Computed values

| Crystal | Space group | Case | Functional | Volume per atom [A^3/atom] |
|---|---|---|---|---|
| Sr₃HfO₅ | P4/nmm | - | r2SCAN | 18.3 |
| Mg₂MoO₅ | P1̄ | - | r2SCAN | 11.3 |
| NiCoS₄ | P2₁/c | - | r2SCAN | 14.7 |
| V6ZnSn | P4/mmm | - | r2SCAN | 14.8 |
| W₄CrFePtCu | Pbcm | - | r2SCAN | 14.6 |
| Na₃AcOs₂Si₂O₁₂ | Pn3̄ | - | HSE06 | 10.3 |
| ScIn₃O₃ | Cm | - | r2SCAN | 18.1 |
| FeCoAl₃ | P4/mmm | - | r2SCAN | 12.1 |
| LaMgNiN₃ | C2/m | - | r2SCAN | 16.3 |
| SrCaAu₂As₂ | Pmma | - | r2SCAN | 23.6 |
| Mn2O(SO4) | I41/amd | - | r2SCAN+U | 12.3 |
| Ni₂O₃ | R3̄c | - | r2SCAN | 8.9 |
| ZnTe₂O₃F₄ | Pmn2₁ | - | HSE06+D3 | 13.6 |
| BiRhRuO6 | Pc | no spin | r2SCAN+rVV10 | 11.5 |
| FePdAl₂ | Fm3̄m | - | LDA | 12.3 |
| YNi₂Au₃ | Imm2 | - | r2SCAN | 16.5 |